Relaxed structures from a DFT study of Mg on Hf's site next to Ta on Hf's site in HfO2 (Pca21)

They can include metastable forms and reference structures, such as a clean host or a free molecule. Learned potentials proposed many of the starting structures, and made any amorphous part.

A periodic cell (Hf46MgO96Ta, charge -1), relaxed in HSE06:
144
Lattice="-5.245 -10.0681 5.0615 -5.245 5.0341 -10.1229 5.245 -5.0341 -10.1229" pbc="T T T"
Hf -0.171 -1.118 -17.759
O -1.418 -4.855 -16.444
O -1.391 0.211 -16.442
O -0.707 -2.164 -15.91
Hf -2.475 -6.24 -15.185
Hf 0.158 -3.851 -15.178
Hf -2.435 -1.17 -15.18
O -3.872 -5.259 -13.886
O -1.229 -4.839 -13.906
O -3.83 -0.188 -13.913
O -1.206 0.182 -13.916
O -1.931 -7.216 -13.371
O -4.538 -2.868 -13.367
O 0.69 -2.864 -13.374
O -1.926 -2.175 -13.368
O -4.555 -7.767 -13.196
Hf -2.798 -3.863 -12.652
Hf -2.793 -8.905 -12.633
Ta -5.423 -6.218 -12.638
Hf -0.186 -6.213 -12.647
Hf 2.452 -3.88 -12.639
Hf -0.168 -1.178 -12.648
Hf -2.798 1.182 -12.639
O 3.747 -4.948 -11.457
O -4.039 -10.254 -11.37
O -1.414 -9.881 -11.378
O -4.102 -5.26 -11.415
O 1.155 -5.208 -11.383
O -1.456 -4.868 -11.376
O -4.033 -0.204 -11.382
O -1.41 0.179 -11.39
O -5.912 -7.162 -10.884
O -3.302 -7.927 -10.778
O -0.705 -7.216 -10.829
O -3.333 -2.891 -10.835
O 1.902 -2.874 -10.827
O -5.955 -2.185 -10.847
O -0.719 -2.181 -10.85
O -3.313 2.148 -10.821
Hf -2.45 -11.25 -10.105
Hf -5.068 -8.892 -10.112
Hf 0.178 -8.906 -10.094
Hf -2.447 -6.236 -10.093
Hf 2.802 -6.187 -10.115
Hf -5.093 -3.86 -10.104
Hf 0.155 -3.861 -10.114
Hf -2.457 -1.179 -10.121
Hf -5.069 1.175 -10.109
O -3.84 -10.253 -8.853
O -3.833 -5.22 -8.867
O 1.386 -5.23 -8.856
O -6.459 -4.861 -8.857
O 3.992 -4.813 -8.863
O -1.208 0.182 -8.868
O -1.209 -9.895 -8.826
O -1.215 -4.848 -8.845
O -3.829 -0.192 -8.848
O -6.447 0.184 -8.849
O -1.934 -12.249 -8.309
O -4.538 -7.891 -8.304
O 0.708 -7.892 -8.295
O -7.149 -7.222 -8.336
O -1.909 -7.204 -8.29
O 3.335 -7.202 -8.303
O -4.535 -2.863 -8.311
O 0.739 -2.849 -8.323
O -7.151 -2.185 -8.311
O -1.904 -2.183 -8.323
O -4.538 2.19 -8.317
Hf -2.791 -8.902 -7.58
Hf 2.461 -8.887 -7.581
Hf -5.424 -6.208 -7.575
Hf -0.159 -6.201 -7.58
Hf -2.79 -3.86 -7.588
Hf 2.474 -3.882 -7.608
Hf -5.42 -1.178 -7.577
Hf -0.163 -1.172 -7.6
Hf -2.8 1.189 -7.586
Hf -0.186 -11.298 -7.515
Hf -8.087 -3.856 -7.532
O -4.03 -10.261 -6.327
O 1.205 -10.231 -6.312
O -1.422 -9.845 -6.283
O -9.225 -5.284 -6.346
O -4.02 -5.223 -6.329
O 1.236 -5.212 -6.327
O -6.633 -4.828 -6.317
O -1.399 -4.838 -6.321
O -4.038 -0.179 -6.322
O -1.409 0.184 -6.342
O -0.747 -12.237 -5.785
O -3.333 -7.885 -5.782
O 1.919 -7.893 -5.76
O -5.967 -7.202 -5.785
O -0.694 -7.192 -5.772
O -3.328 -2.858 -5.79
O 1.94 -2.864 -5.767
O -8.581 -2.828 -5.806
O -5.94 -2.164 -5.762
O -0.695 -2.173 -5.798
O -3.328 2.168 -5.77
Hf -2.417 -11.284 -5.06
Hf -5.076 -8.887 -5.064
Hf 0.173 -8.883 -5.056
Hf -7.745 -6.167 -5.057
Hf -2.446 -6.201 -5.059
Hf -5.072 -3.86 -5.054
Hf -2.446 -1.174 -5.055
Mg 0.188 -13.878 -4.992
Hf 0.184 -3.843 -5.042
O -3.816 -10.24 -3.799
O -1.148 -9.936 -3.753
O -9.081 -5.176 -3.759
O -3.828 -5.219 -3.791
O -1.204 -4.859 -3.792
O -6.459 -4.843 -3.79
O -3.842 -0.199 -3.791
O -1.214 0.191 -3.817
O -4.544 -7.891 -3.253
O -1.904 -7.235 -3.274
O -1.909 -2.197 -3.282
O -1.887 -12.182 -3.159
O -7.168 -7.199 -3.239
O -4.547 -2.864 -3.243
O 0.709 -2.858 -3.237
Hf -2.805 -8.89 -2.526
Hf -5.425 -6.208 -2.526
Hf -0.172 -6.21 -2.525
Hf -2.792 -3.847 -2.513
Hf -0.168 -1.14 -2.484
O -4.033 -10.258 -1.272
O -1.412 -9.894 -1.277
O -4.042 -5.227 -1.255
O -1.416 -4.865 -1.261
O -3.328 -7.896 -0.739
O -5.957 -7.208 -0.725
O -3.334 -2.858 -0.719
O -0.709 -2.2 -0.712
Hf -2.468 -11.232 0.013
Hf -5.08 -8.896 -0.003
Hf -2.459 -6.215 0.023
O -3.845 -10.244 1.249
O -3.812 -5.206 1.276
O -4.539 -7.881 1.776

A periodic cell (Hf46MgO96Ta, charge -2, net moment 1 μB), relaxed in HSE06:
144
Lattice="-5.245 -10.0681 5.0615 -5.245 5.0341 -10.1229 5.245 -5.0341 -10.1229" pbc="T T T"
Hf -0.173 -1.13 -17.76
O -1.398 0.2 -16.452
O -1.419 -4.853 -16.445
O -0.707 -2.167 -15.902
Hf -2.476 -6.238 -15.184
Hf 0.158 -3.856 -15.184
Hf -2.44 -1.173 -15.188
Mg -5.032 -8.838 -15.065
O -3.838 -5.218 -13.915
O -1.213 -4.837 -13.907
O -3.83 -0.187 -13.916
O -1.208 0.186 -13.92
O -1.917 -7.205 -13.361
O -4.541 -2.863 -13.357
O 0.698 -2.861 -13.38
O -1.923 -2.169 -13.368
O -4.526 -7.882 -13.248
Hf -2.829 -8.897 -12.656
Hf -0.166 -1.178 -12.655
Hf -5.414 -6.225 -12.637
Hf -0.181 -6.215 -12.647
Hf -2.796 -3.864 -12.649
Hf 2.46 -3.888 -12.649
Hf -2.801 1.182 -12.64
O 3.754 -4.945 -11.461
O -4.038 -10.264 -11.37
O -1.411 -9.876 -11.371
O -4.033 -5.224 -11.377
O 1.172 -5.212 -11.384
O -1.425 -4.848 -11.379
O -4.035 -0.197 -11.385
O -1.407 0.184 -11.393
O -3.309 -7.917 -10.783
O -5.948 -7.189 -10.805
O -0.703 -7.207 -10.824
O -3.327 -2.865 -10.833
O 1.917 -2.862 -10.847
O -5.95 -2.177 -10.834
O -0.707 -2.171 -10.848
O -3.316 2.142 -10.815
Hf -2.449 -11.253 -10.122
Hf -5.07 -8.889 -10.117
Hf 0.172 -8.912 -10.099
Hf -2.449 -6.217 -10.11
Hf 2.806 -6.19 -10.117
Hf -5.086 -3.867 -10.11
Hf 0.165 -3.859 -10.121
Hf -2.454 -1.174 -10.122
Hf -5.077 1.17 -10.107
O 1.388 -5.229 -8.86
O -6.454 -4.857 -8.851
O -1.217 -4.847 -8.851
O 3.994 -4.841 -8.874
O -3.833 -0.2 -8.852
O -6.455 0.178 -8.85
O -1.211 0.184 -8.868
O -3.828 -10.26 -8.85
O -1.196 -9.934 -8.818
O -3.833 -5.227 -8.849
O -1.902 -12.297 -8.368
O -4.545 -7.903 -8.288
O 0.699 -7.892 -8.299
O -7.17 -7.204 -8.297
O -1.912 -7.211 -8.295
O 3.331 -7.22 -8.308
O -4.537 -2.867 -8.305
O 0.712 -2.862 -8.319
O -7.157 -2.181 -8.305
O -1.912 -2.178 -8.321
O -4.551 2.164 -8.305
Hf -2.791 -8.9 -7.583
Hf 2.443 -8.903 -7.584
Hf -5.424 -6.204 -7.579
Hf -0.163 -6.203 -7.581
Hf -2.792 -3.86 -7.587
Hf 2.479 -3.872 -7.622
Hf -5.422 -1.182 -7.579
Hf -0.165 -1.173 -7.597
Hf -2.801 1.184 -7.591
Ta -0.243 -11.298 -7.493
Hf -8.098 -3.84 -7.526
O -4.026 -10.255 -6.328
O 1.201 -10.26 -6.318
O -1.399 -9.809 -6.288
O -9.224 -5.287 -6.347
O -4.021 -5.226 -6.323
O 1.229 -5.216 -6.329
O -6.63 -4.824 -6.323
O -1.402 -4.837 -6.324
O -4.038 -0.187 -6.324
O -1.413 0.18 -6.342
O -0.719 -12.199 -5.842
O -3.326 -7.89 -5.776
O 1.916 -7.894 -5.772
O -5.959 -7.198 -5.779
O -0.69 -7.18 -5.761
O -8.56 -2.851 -5.781
O -3.326 -2.865 -5.787
O 1.928 -2.859 -5.777
O -5.932 -2.162 -5.764
O -0.7 -2.177 -5.799
O -3.331 2.163 -5.781
Hf -2.433 -11.247 -5.063
Hf -5.079 -8.881 -5.063
Hf 0.17 -8.896 -5.057
Hf -7.743 -6.171 -5.069
Hf -2.444 -6.203 -5.054
Hf -5.077 -3.862 -5.057
Hf 0.187 -3.847 -5.05
Hf -2.444 -1.179 -5.057
O -3.84 -10.252 -3.802
O -1.213 -9.877 -3.786
O -9.076 -5.251 -3.759
O -3.832 -5.216 -3.794
O -1.204 -4.853 -3.793
O -6.466 -4.843 -3.797
O -3.837 -0.2 -3.795
O -1.209 0.169 -3.824
O -4.539 -7.89 -3.261
O -1.912 -2.199 -3.278
O -1.926 -12.222 -3.246
O -7.164 -7.212 -3.249
O -1.918 -7.209 -3.249
O -4.544 -2.865 -3.246
O 0.708 -2.856 -3.244
Hf -2.794 -8.9 -2.531
Hf -5.43 -6.206 -2.535
Hf -0.176 -6.213 -2.52
Hf -2.793 -3.851 -2.514
Hf -0.163 -1.139 -2.486
O -4.036 -10.254 -1.272
O -1.421 -9.871 -1.251
O -4.045 -5.229 -1.262
O -1.421 -4.863 -1.258
O -5.962 -7.214 -0.755
O -3.331 -7.891 -0.737
O -3.339 -2.863 -0.72
O -0.709 -2.204 -0.716
Hf -2.461 -11.23 0.02
Hf -5.083 -8.882 0.004
Hf -2.469 -6.218 0.025
O -3.848 -10.225 1.254
O -3.829 -5.204 1.267
O -4.557 -7.854 1.773

A periodic cell (Hf46MgO96Ta, charge -1), relaxed in DD-r2SCAN (21.2% exact exchange):
144
Lattice="-5.2256 -10.0338 5.043 -5.2256 5.0169 -10.086 5.2256 -5.0169 -10.086" pbc="T T T"
Hf -0.171 -1.111 -17.697
O -1.406 -4.832 -16.387
O -1.38 0.216 -16.386
O -0.699 -2.149 -15.842
Hf -2.469 -6.218 -15.132
Hf 0.156 -3.84 -15.125
Hf -2.428 -1.163 -15.128
O -1.235 -4.817 -13.859
O -3.825 -0.193 -13.865
O -1.212 0.188 -13.868
O -3.87 -5.249 -13.836
O -1.931 -7.183 -13.312
O -4.528 -2.866 -13.308
O 0.68 -2.861 -13.314
O -1.926 -2.159 -13.308
O -4.547 -7.751 -13.14
Hf -2.785 -8.875 -12.592
Ta -5.403 -6.194 -12.595
Hf -0.185 -6.189 -12.603
Hf -2.788 -3.85 -12.608
Hf 2.445 -3.867 -12.595
Hf -0.167 -1.172 -12.604
Hf -2.788 1.176 -12.596
O -4.077 -5.248 -11.374
O 3.745 -4.919 -11.414
O -1.397 0.185 -11.351
O -4.018 -10.224 -11.333
O -1.402 -9.839 -11.34
O 1.161 -5.196 -11.344
O -1.442 -4.844 -11.337
O -4.011 -0.209 -11.344
O -0.698 -7.182 -10.78
O -5.887 -7.131 -10.834
O -3.315 -2.888 -10.786
O 1.9 -2.871 -10.778
O -5.928 -2.169 -10.797
O -0.711 -2.165 -10.8
O -3.295 2.134 -10.772
O -3.286 -7.906 -10.731
Hf -2.443 -11.208 -10.072
Hf -5.051 -8.863 -10.079
Hf 0.175 -8.875 -10.061
Hf -2.441 -6.21 -10.06
Hf 2.791 -6.161 -10.081
Hf -5.076 -3.848 -10.069
Hf 0.153 -3.85 -10.08
Hf -2.449 -1.173 -10.086
Hf -5.053 1.17 -10.075
O -3.835 -10.223 -8.824
O -1.214 -9.854 -8.799
O -3.829 -5.207 -8.836
O 1.373 -5.216 -8.827
O -6.446 -4.837 -8.827
O -1.22 -4.824 -8.816
O 3.971 -4.79 -8.834
O -3.825 -0.197 -8.819
O -6.433 0.19 -8.82
O -1.214 0.188 -8.839
O -1.934 -12.197 -8.27
O -4.529 -7.871 -8.264
O 0.697 -7.872 -8.255
O -7.13 -7.189 -8.296
O -1.911 -7.17 -8.25
O 3.315 -7.168 -8.263
O -4.526 -2.86 -8.271
O 0.728 -2.846 -8.283
O -7.132 -2.169 -8.271
O -1.905 -2.167 -8.283
O -4.529 2.176 -8.277
Hf -2.781 -8.872 -7.557
Hf 2.452 -8.858 -7.555
Hf -5.405 -6.183 -7.55
Hf -0.16 -6.178 -7.556
Hf 2.463 -3.869 -7.583
Hf -2.781 -3.848 -7.563
Hf -5.401 -1.171 -7.551
Hf -0.163 -1.165 -7.575
Hf -2.79 1.183 -7.562
Hf -0.184 -11.255 -7.492
Hf -8.058 -3.845 -7.507
O -4.007 -10.232 -6.307
O 1.208 -10.201 -6.29
O -1.41 -9.805 -6.265
O -9.184 -5.273 -6.328
O -3.999 -5.21 -6.308
O 1.237 -5.199 -6.307
O -6.602 -4.806 -6.297
O -1.388 -4.814 -6.301
O -4.016 -0.184 -6.302
O -1.397 0.19 -6.322
O -0.737 -12.188 -5.755
O -3.316 -7.865 -5.751
O -5.939 -7.17 -5.754
O -3.311 -2.855 -5.759
O -8.546 -2.829 -5.774
O -0.688 -2.157 -5.768
O 1.917 -7.873 -5.728
O -0.686 -7.159 -5.741
O 1.936 -2.861 -5.736
O -5.914 -2.149 -5.731
O -3.311 2.154 -5.74
Mg 0.18 -13.835 -4.98
Hf -2.41 -11.242 -5.045
Hf -5.059 -8.858 -5.049
Hf 0.17 -8.854 -5.04
Hf -2.439 -6.178 -5.043
Hf -7.717 -6.145 -5.04
Hf -5.056 -3.848 -5.038
Hf 0.18 -3.832 -5.027
Hf -2.439 -1.166 -5.039
O -3.811 -10.211 -3.789
O -9.056 -5.162 -3.752
O -3.822 -5.206 -3.779
O -6.443 -4.821 -3.78
O -1.209 -4.835 -3.781
O -3.837 -0.203 -3.78
O -1.219 0.199 -3.806
O -1.154 -9.896 -3.743
O -1.903 -7.202 -3.253
O -1.909 -2.18 -3.26
O -4.534 -7.872 -3.232
O -7.148 -7.167 -3.216
O -4.537 -2.861 -3.221
O 0.699 -2.855 -3.216
O -1.886 -12.133 -3.138
Hf -2.794 -8.863 -2.521
Hf -5.405 -6.183 -2.52
Hf -0.172 -6.186 -2.518
Hf -2.782 -3.835 -2.505
Hf -0.168 -1.133 -2.479
O -4.011 -10.228 -1.271
O -1.398 -9.855 -1.276
O -4.02 -5.214 -1.252
O -1.405 -4.842 -1.259
O -3.309 -7.876 -0.728
O -5.93 -7.175 -0.713
O -3.317 -2.854 -0.706
O -0.702 -2.184 -0.701
Hf -2.46 -11.192 0.009
Hf -5.062 -8.867 -0.007
Hf -2.453 -6.191 0.021
O -3.841 -10.215 1.241
O -3.809 -5.194 1.271
O -4.529 -7.86 1.776

A periodic cell (Hf46MgO96Ta, charge -2, net moment 1 μB), relaxed in DD-r2SCAN (21.2% exact exchange):
144
Lattice="-5.2256 -10.0338 5.043 -5.2256 5.0169 -10.086 5.2256 -5.0169 -10.086" pbc="T T T"
Hf -0.171 -1.123 -17.696
O -1.406 -4.83 -16.386
O -1.385 0.206 -16.392
O -0.698 -2.151 -15.833
Hf -2.468 -6.216 -15.128
Hf 0.158 -3.843 -15.128
Hf -2.431 -1.165 -15.132
Mg -5.02 -8.809 -15.015
O -3.831 -5.206 -13.863
O -1.216 -4.815 -13.858
O -3.823 -0.192 -13.866
O -1.212 0.193 -13.87
O -1.916 -7.173 -13.3
O -4.53 -2.859 -13.296
O 0.69 -2.858 -13.318
O -1.921 -2.153 -13.307
O -4.518 -7.863 -13.19
Hf -2.818 -8.869 -12.613
Hf -5.392 -6.201 -12.592
Hf -0.179 -6.191 -12.602
Hf -2.784 -3.852 -12.603
Hf 2.454 -3.875 -12.603
Hf -0.164 -1.171 -12.609
Hf -2.789 1.177 -12.594
O 3.752 -4.916 -11.416
O -1.393 0.19 -11.353
O -4.015 -10.234 -11.332
O -1.398 -9.835 -11.333
O -4.01 -5.211 -11.336
O 1.177 -5.199 -11.343
O -1.41 -4.825 -11.339
O -4.012 -0.201 -11.345
O -5.919 -7.156 -10.754
O -0.694 -7.173 -10.774
O -3.309 -2.862 -10.781
O 1.916 -2.858 -10.796
O -5.922 -2.161 -10.783
O -0.698 -2.156 -10.797
O -3.297 2.127 -10.764
O -3.291 -7.897 -10.734
Hf -2.44 -11.211 -10.087
Hf -5.051 -8.86 -10.082
Hf 0.171 -8.881 -10.063
Hf -2.441 -6.193 -10.075
Hf 2.797 -6.164 -10.082
Hf -5.068 -3.854 -10.073
Hf 0.165 -3.847 -10.085
Hf -2.445 -1.167 -10.086
Hf -5.059 1.165 -10.071
O -3.822 -10.23 -8.82
O -1.198 -9.892 -8.79
O -3.828 -5.213 -8.818
O 1.376 -5.215 -8.829
O -6.441 -4.832 -8.819
O -1.221 -4.824 -8.82
O 3.974 -4.817 -8.842
O -3.827 -0.204 -8.82
O -6.44 0.185 -8.819
O -1.215 0.191 -8.836
O -1.9 -12.247 -8.328
O 0.69 -7.871 -8.256
O -7.149 -7.171 -8.256
O -1.911 -7.177 -8.254
O 3.312 -7.186 -8.265
O -4.527 -2.864 -8.262
O 0.704 -2.859 -8.277
O -7.136 -2.165 -8.263
O -1.911 -2.162 -8.279
O -4.54 2.151 -8.263
O -4.534 -7.883 -8.247
Hf -2.779 -8.87 -7.557
Hf 2.435 -8.873 -7.556
Hf -5.404 -6.18 -7.553
Hf -0.161 -6.179 -7.555
Hf 2.471 -3.859 -7.594
Hf -2.781 -3.848 -7.56
Hf -5.402 -1.174 -7.552
Hf -0.164 -1.167 -7.571
Hf -2.79 1.179 -7.564
Ta -0.235 -11.256 -7.468
Hf -8.067 -3.83 -7.501
O -4.003 -10.226 -6.307
O 1.206 -10.226 -6.292
O -1.389 -9.772 -6.269
O -9.181 -5.275 -6.328
O -3.998 -5.214 -6.301
O 1.232 -5.203 -6.307
O -6.597 -4.802 -6.301
O -1.389 -4.815 -6.301
O -4.014 -0.192 -6.302
O -1.4 0.186 -6.321
O -0.709 -12.15 -5.811
O -3.308 -2.862 -5.755
O -0.692 -2.162 -5.766
O -3.307 -7.87 -5.745
O 1.916 -7.872 -5.739
O -5.93 -7.166 -5.747
O -0.681 -7.148 -5.729
O 1.927 -2.855 -5.744
O -8.525 -2.85 -5.75
O -5.905 -2.146 -5.731
O -3.313 2.15 -5.75
Hf -7.713 -6.148 -5.051
Hf -2.424 -11.207 -5.044
Hf -5.06 -8.853 -5.046
Hf 0.17 -8.865 -5.038
Hf -2.436 -6.179 -5.036
Hf -5.058 -3.85 -5.039
Hf 0.184 -3.835 -5.032
Hf -2.436 -1.172 -5.039
O -3.833 -10.222 -3.79
O -1.216 -9.837 -3.774
O -9.051 -5.235 -3.752
O -3.825 -5.203 -3.78
O -6.449 -4.821 -3.784
O -1.207 -4.83 -3.78
O -3.829 -0.203 -3.782
O -1.213 0.176 -3.811
O -1.911 -2.183 -3.254
O -1.926 -12.171 -3.221
O -4.527 -7.87 -3.239
O -7.143 -7.179 -3.225
O -1.916 -7.177 -3.227
O -4.533 -2.862 -3.223
O 0.699 -2.853 -3.22
Hf -2.783 -8.871 -2.524
Hf -5.408 -6.182 -2.527
Hf -0.174 -6.188 -2.512
Hf -2.782 -3.838 -2.505
Hf -0.162 -1.132 -2.479
O -4.013 -10.225 -1.27
O -4.021 -5.216 -1.257
O -1.408 -4.84 -1.254
O -1.407 -9.831 -1.249
O -3.313 -7.871 -0.725
O -5.933 -7.182 -0.743
O -3.319 -2.859 -0.705
O -0.7 -2.188 -0.702
Hf -2.452 -11.189 0.018
Hf -5.065 -8.854 0.002
Hf -2.461 -6.194 0.025
O -3.842 -10.199 1.247
O -3.825 -5.194 1.265
O -4.542 -7.837 1.771

A periodic cell (Hf46MgO96Ta, charge -1), relaxed in r2SCAN:
144
Lattice="-5.2462 -10.0603 5.0588 -5.2462 5.0301 -10.1176 5.2462 -5.0301 -10.1176" pbc="T T T"
Hf -0.173 -1.115 -17.754
O -1.416 -4.844 -16.436
O -1.39 0.218 -16.435
O -0.7 -2.156 -15.891
Hf -2.478 -6.234 -15.182
Hf 0.157 -3.85 -15.174
Hf -2.437 -1.166 -15.177
O -3.878 -5.262 -13.879
O -1.234 -4.828 -13.9
O -3.835 -0.195 -13.906
O -1.212 0.191 -13.91
O -1.941 -7.204 -13.354
O 0.681 -2.868 -13.355
O -4.548 -2.872 -13.349
O -1.935 -2.165 -13.35
O -4.563 -7.774 -13.184
Hf -2.795 -8.9 -12.633
Ta -5.425 -6.211 -12.635
Hf -0.187 -6.206 -12.645
Hf -2.8 -3.86 -12.65
Hf 2.454 -3.878 -12.637
Hf -0.168 -1.175 -12.646
Hf -2.8 1.18 -12.637
O -4.038 -10.253 -11.367
O -1.412 -9.864 -11.373
O -4.096 -5.261 -11.407
O 1.161 -5.212 -11.378
O -1.452 -4.855 -11.371
O 3.756 -4.93 -11.447
O -4.032 -0.21 -11.378
O -1.407 0.187 -11.385
O -5.911 -7.152 -10.866
O -3.299 -7.925 -10.765
O -0.7 -7.203 -10.814
O -3.326 -2.893 -10.819
O 1.91 -2.878 -10.811
O -5.949 -2.175 -10.83
O -0.712 -2.171 -10.833
O -3.307 2.141 -10.805
Hf -2.452 -11.238 -10.105
Hf -5.071 -8.887 -10.112
Hf 0.176 -8.899 -10.094
Hf -2.45 -6.227 -10.093
Hf 2.801 -6.179 -10.115
Hf -5.095 -3.858 -10.103
Hf 0.154 -3.86 -10.114
Hf -2.458 -1.176 -10.12
Hf -5.072 1.174 -10.109
O -3.846 -10.251 -8.85
O -3.839 -5.222 -8.861
O 1.382 -5.233 -8.853
O -6.466 -4.848 -8.852
O 3.991 -4.801 -8.861
O -1.214 0.191 -8.864
O -1.214 -9.879 -8.824
O -1.22 -4.835 -8.842
O -3.835 -0.199 -8.844
O -6.453 0.193 -8.846
O -1.944 -12.231 -8.296
O -4.549 -7.891 -8.29
O 0.699 -7.892 -8.281
O -7.16 -7.208 -8.32
O -1.919 -7.19 -8.276
O 3.327 -7.188 -8.288
O -4.546 -2.867 -8.296
O 0.729 -2.853 -8.308
O -7.162 -2.176 -8.297
O -1.914 -2.173 -8.308
O -4.548 2.183 -8.303
Hf -2.793 -8.896 -7.582
Hf 2.461 -8.882 -7.581
Hf -5.426 -6.2 -7.576
Hf -0.161 -6.194 -7.581
Hf -2.792 -3.858 -7.589
Hf 2.472 -3.881 -7.609
Hf -5.422 -1.174 -7.577
Hf -0.164 -1.168 -7.601
Hf -2.802 1.186 -7.587
Hf -0.186 -11.285 -7.517
Hf -8.089 -3.855 -7.534
O -4.027 -10.26 -6.325
O 1.207 -10.228 -6.309
O -1.42 -9.828 -6.282
O -9.226 -5.287 -6.344
O -4.02 -5.225 -6.326
O 1.238 -5.214 -6.325
O -6.633 -4.817 -6.315
O -1.398 -4.825 -6.319
O -4.037 -0.186 -6.319
O -1.407 0.193 -6.339
O -0.739 -12.221 -5.775
O -3.327 -7.885 -5.769
O -5.961 -7.189 -5.771
O -0.687 -7.178 -5.759
O -3.322 -2.861 -5.777
O 1.946 -2.867 -5.754
O -8.579 -2.835 -5.794
O -0.689 -2.163 -5.785
O -3.323 2.161 -5.757
O 1.926 -7.893 -5.746
O -5.936 -2.156 -5.75
Hf -2.418 -11.272 -5.063
Hf -5.078 -8.881 -5.067
Hf 0.171 -8.876 -5.058
Hf -7.747 -6.161 -5.059
Hf -2.448 -6.194 -5.061
Hf -5.075 -3.858 -5.056
Hf -2.448 -1.17 -5.057
Mg 0.184 -13.874 -4.998
Hf 0.181 -3.841 -5.045
O -3.823 -10.24 -3.799
O -1.156 -9.918 -3.753
O -9.088 -5.177 -3.763
O -3.833 -5.222 -3.789
O -6.464 -4.832 -3.79
O -1.209 -4.846 -3.791
O -3.847 -0.205 -3.789
O -1.218 0.201 -3.815
O -1.913 -7.221 -3.262
O -1.919 -2.186 -3.27
O -1.896 -12.169 -3.151
O -4.554 -7.891 -3.242
O -7.179 -7.186 -3.226
O -4.557 -2.868 -3.232
O 0.699 -2.861 -3.225
Hf -2.806 -8.885 -2.53
Hf -5.426 -6.2 -2.53
Hf -0.173 -6.202 -2.528
Hf -2.793 -3.845 -2.516
Hf -0.168 -1.135 -2.489
O -4.032 -10.257 -1.272
O -1.409 -9.878 -1.276
O -4.041 -5.23 -1.254
O -1.415 -4.852 -1.261
O -3.321 -7.896 -0.73
O -5.951 -7.195 -0.715
O -3.328 -2.861 -0.708
O -0.703 -2.189 -0.702
Hf -2.47 -11.221 0.008
Hf -5.082 -8.89 -0.009
Hf -2.462 -6.207 0.019
O -3.851 -10.243 1.248
O -3.818 -5.209 1.276
O -4.549 -7.88 1.783
